Simulation summary

Rh→Al substitution (Rh in place of Al) at the Σ3 (112)[1-10] symmetric tilt GB in CsCl-structure RhAl, antisite at the lowest-energy site, one per 0.87 nm² | DFT-r2SCAN | nearest-neighbour Rh-Al distance of the antisite atom: 2.34 Å | minimum Rh-Rh interatomic distance measured from the antisite atom: 2.63 Å | Bader charge of the antisite Rh atom: -0.94 e | volume of the Voronoi polyhedron around the Rh antisite atom: 14.3 Å³